First-principles data

According to r2SCAN+rVV10, layered hexagonal (held flat) AlN with Mg on 12.5% of the cation sites and Ti on 12.5% of the cation sites (stress-free, one quasi-random Al36Mg6Ti6N48 cell) has an effective coordination number of N of 4.6 and a mean bond length of N of 1.968 Å.
According to r2SCAN+rVV10, sphalerite-type AlN with Zn and W occupying 6.25% and 2.08% of the cation sublattice, respectively (fully relaxed Al$_{44}$Zn$_3$WN$_{48}$ supercell, one special quasi-random structure) has an effective coordination number of N of 3.9 and a mean bond length of N of 1.895 Å.